formula & symmetry & method & result \\
\hline
MgBeSn$_{2}$As$_{4}$ & I$\bar{4}$, tetragonal & r2SCAN+rVV10 & calculated volume deformation potential of the minimum direct band gap -3.35 eV; bulk modulus (K) 61.9 GPa \\
TiFeIrGa & F$\bar{4}$3m, cubic & r²SCAN & calculated volume deformation potential of the minimum direct band gap -2.33 eV; d ln M/d ln V 10.7; bulk modulus (K) 201 GPa \\